Crystal & Space group & Functional & ⟨dNN⟩ (Ni site, 7-fold coordination) [angstrom] \\
\hline
monoclinic NiTi3Si4 & Pm, no. 6 & DFT (PBEsol) & 2.447 \\